Simulation summary

DFT (PBE) gives PbGeTeS [Pc] a D_calc of 6.50 g/cm^3, a decomposition energy (negative if stable) of 37 meV atom⁻¹ and an atomisation energy per atom of 3.34 eV/atom.
r2SCAN meta-GGA predicts that ScW3OsB5 [Cmcm] (non-spin-polarized) has an atomic volume of 10.5 Å³/atom.